formula	case	theory	remark	lowest formation energy plus long-range migration barrier (charge +1) [eV]
H at an interstitial site in amorphous InGaZnO₄ formed by cooling at 270 K/ps	averaged across samples, E_F at the CBM, relative to half the H₂ energy	r²SCAN	a learned potential made the glass; the activation energy is too high, to judge by measurements	0.07